- hexagonal Se8TaW3 (No. 187), -0.8% biaxial strain in the (0001) plane: r2SCAN+rVV10 calculated E_gap 0.00 eV